TiTaAl6 (Cmmm) | EAM (force field) | B0: 96 GPa
trigonal Ni₅Ru₂Ge₂Si₂ (P3m1) | MACE-MPA-0 (machine-learned potential) | B0: 168 GPa
tetragonal NiCoFe₆ (P4/mmm) | EAM (force field) | B0: 169 GPa
cubic ordered Nb₀.₅Ta₀.₅ (Pm-3m) | DFT-PBE | B0: 188 GPa